Q: What does PBE0-D3(BJ)//ωB97X-D3(BJ) give for gaseous WClBr (name: bromochlorotungsten) (remark: a ground state's spin is unsure)?
A: The quintet-to-triplet electronic energy change is 0.52 eV.